DFT results

DFT-LDA gives Rb<sub>3</sub>As<sub>5</sub>O<sub>9</sub> (P31m) (remark: doubtful: it includes the strain energy of another functional's geometry) a formation enthalpy of -1.49 eV/atom.

SevenNet-l3i5 (machine-learned potential) gives Hg2Cd2S3Se (P3m1) a softest optical mode frequency at q = 0 (negative if unstable) of 22.69 cm⁻¹.

DFT (PBE) gives K<sub>2</sub>Na<sub>3</sub>Ag<sub>3</sub>Se<sub>4</sub> (Cm) a m<sub>e</sub>* of 0.26 mₑ.

DFT (PBEsol) predicts that AgY<sub>2</sub>Ge<sub>2</sub> (P4/mbm) ((100) biaxial strain, ε = -1%) has an elastic strain energy of 1.984 meV/atom and an average in-plane stress (tensile positive) of -1.469 GPa.

r2SCAN meta-GGA gives GeSi<sub>7</sub> (R3m) a softest optical mode frequency at q = 0 (negative if unstable) of 82.56 cm⁻¹.

PET-OMat-S (machine-learned potential) predicts that CoNi3 (P63/mmc) has a ΔE relative to Cmmm of 5.20 meV/atom.

GFN1-xTB (tight binding) predicts that a freestanding sheet of WSe<sub>2</sub> (uniaxially strained in-plane by +6%, normal to a shortest lattice vector, remaining dimensions unchanged) has an elastic strain energy of 42.45 meV/atom and a uniaxial stress as force per unit width (positive for tension) of 6.508 N/m.

PBE+D3(BJ) gives pyrite IrS<sub>2</sub> a theoretical electronic band gap of 0.00 eV. Measurements on IrS2 (Pnma) find an optical gap of 0.9 eV (298 K).